Computed values

| Crystal | Symmetry | Case | Method | Remark | ΔE_sub [eV] |
|---|---|---|---|---|---|
| titanium disulphide | P-3m1 | copper replacing titanium (CuTi), substitution level 1/9 | LDA | doubtful: it includes the strain energy of another functional's geometry | 5.29 |